Formula, Symmetry, Theory, Hole mass (harmonic mean over directions) [m_e]
Bi3ScO6, P3m1, DFT-PBE, 0.622